| Crystal | Space group | Functional | Remark | Electronic thermal conductivity LσT at room temperature (Wiedemann–Franz) [W/m-K] | Bulk-to-shear modulus ratio | Longitudinal wave velocity [km/s] | Transverse elastic wave velocity vt [km/s] | Debye-averaged speed of sound [km/s] | θ_Debye [K] | κ_min [W/m-K] |
|---|---|---|---|---|---|---|---|---|---|---|
| Zr3Zn3C (zirconium zinc carbide) | Fd-3m | r²SCAN | metallic, and in good metals electrons carry most of the heat | 3.2 | 1.60 | 5.88 | 3.43 | 3.81 | 449 | 1.1 |
| Ni6AlAs (nickel aluminum arsenide) | P4/mmm | r²SCAN | metallic, and in good metals electrons carry most of the heat | 19 | 2.26 | 6.18 | 3.26 | 3.65 | 488 | 1.4 |
| DyRuAsO | P4/nmm | r²SCAN | metallic, and in good metals electrons carry most of the heat | 26 | 2.21 | 4.56 | 2.42 | 2.70 | 318 | 0.82 |
| Zr2CuAg intermetallic | P4mm | r²SCAN | metallic, and in good metals electrons carry most of the heat | 40 | 2.38 | 4.85 | 2.51 | 2.81 | 316 | 0.78 |
| YSc3C2Te2 | P3m1 | r²SCAN | metallic, and in good metals electrons carry most of the heat | 12 | 1.59 | 5.89 | 3.44 | 3.82 | 424 | 0.99 |
| Hf4CN3 | R-3m | r²SCAN | metallic, and in good metals electrons carry most of the heat | 46 | 1.50 | 6.16 | 3.66 | 4.05 | 530 | 1.4 |
| Hf2Co intermetallic | I4/mcm | r²SCAN | metallic, and in good metals electrons carry most of the heat | 8.8 | 3.19 | 3.80 | 1.79 | 2.01 | 229 | 0.60 |
| Zr2Pd3Cu intermetallic | P4mm | r²SCAN | metallic, and in good metals electrons carry most of the heat | 65 | 2.64 | 5.04 | 2.53 | 2.84 | 330 | 0.86 |